We ran HSE06 on monoclinic Bi2(SeO3)2(SeO4) [C2/c] and found that its calculated band gap E_g is 4.99 eV.

We ran r²SCAN+rVV10 on Na3UGe2Te6 [C2/m] and found that its 5s-projected electron count per Te site in the occupied bands is 1.7, its occupied Te 5s band center relative to the valence band maximum is -10.52 eV, its 5p-projected electron count per Te site in the occupied bands is 4.5 and its occupied Te 5p band center relative to the valence band maximum is -1.91 eV.

We ran r²SCAN on tetragonal Sc5Au4Al [P4/mmm] and found that its spectral reflectance R(λ) at 450 nm is 38 %, its spectral reflectance R(λ) at 550 nm is 42 %, its spectral reflectance R(λ) at 633 nm is 51 % and its spectral reflectance R(λ) at 650 nm is 52 %.

When tetragonal TiNi2ZnAl4 [I4/mmm] is calculated with r²SCAN, the elastic tensor component C11 is 240 GPa, the elastic tensor component C12 is 67.3 GPa, the elastic tensor component C13 is 92.3 GPa, the elastic tensor component C33 is 224 GPa, the elastic tensor component C44 is 99.0 GPa and the elastic tensor component C66 is 92.3 GPa.

When Pu2BrCl5 [Pm] is calculated with r²SCAN+U, the Pu-projected spin moment magnitude from a calculation with spin-orbit coupling is 4.63 μ_B and the total spin moment (SOC included) is 9.68 μB per formula unit.

We ran r²SCAN+U on triclinic Sr2ZrVO6 [P-1] and found that its formation energy from the elements is -3.30 eV per atom.

We ran r²SCAN on orthorhombic YZn [Pnma] and found that its bulk resistivity times mean free path along the axis where the product is largest is 30.3 ×10⁻¹⁶ Ω m² and its spin polarisation of the current is -6 %.

We ran r²SCAN+rVV10 on tetragonal Cs2KCd2Cl7 [I4/mmm] and found that its energy separation between the two highest valence bands is 0.01 eV.

When orthorhombic V12NiSn3 [Pmmm] is calculated with r²SCAN, the N(E_F) is 0.91 per eV per atom.

We ran r²SCAN+rVV10 on monoclinic C10H8AuCl2N3O3 [C2/c] and found that its first-neighbor distance r(C–H) is 1.08 Å, its first-neighbor distance r(O–N) is 1.25 Å, its first-neighbor distance r(C–N) is 1.34 Å, its first-neighbor distance r(Au–N) is 2.04 Å and its first-neighbor distance r(Au–Cl) is 2.28 Å.

When orthorhombic Ca4PdAl3 [Pmm2] is calculated with r²SCAN, the Pd-site V_zz is -6.82 ×10²¹ V/m², the η of the EFG at Pd is 0.70, the Pd quadrupolar coupling magnitude is 109 MHz and the position of the highest-frequency peak in the palladium NQR spectrum is 30.3 MHz.

When tetragonal Ba2PtBiN [P4/mmm] is calculated with r²SCAN+rVV10, the first-neighbor distance r(Pt–N) is 1.89 Å, the first-neighbor distance r(Ba–N) is 3.04 Å and the first-neighbor distance r(Ba–Bi) is 3.58 Å.

We ran r²SCAN+rVV10 on triclinic Re2SeS3 [P-1] and found that its elastic tensor component C44 is 11.3 GPa, its elastic tensor component C55 is 10.5 GPa, its elastic tensor component C66 is 89.2 GPa, its elastic tensor component C14 is 0.5 GPa, its elastic tensor component C15 is 0.2 GPa and its elastic tensor component C16 is 6.1 GPa.

We ran r²SCAN on monoclinic La2RhCu2 [C2/m] and found that its 5d-projected local density of states at the Fermi level per eV per lanthanum atom is 0.94, its 4f-projected local density of states at the Fermi level per eV per lanthanum atom is 0.073, its 4d-projected local density of states at the Fermi level per eV per rhodium atom is 0.30 and its 3d-projected local density of states at the Fermi level per eV per copper atom is 0.098.

We ran r²SCAN on monoclinic HfTi2Ni4As4 [Pm] and found that its elastic tensor component C11 is 228 GPa, its elastic tensor component C12 is 104 GPa, its elastic tensor component C13 is 96.6 GPa, its elastic tensor component C22 is 236 GPa, its elastic tensor component C23 is 112 GPa and its elastic tensor component C33 is 280 GPa.

When trigonal CaTa2O6 [P-31m] is calculated with r²SCAN, the first-neighbor distance r(Ta–O) is 1.99 Å and the first-neighbor distance r(Ca–O) is 2.40 Å.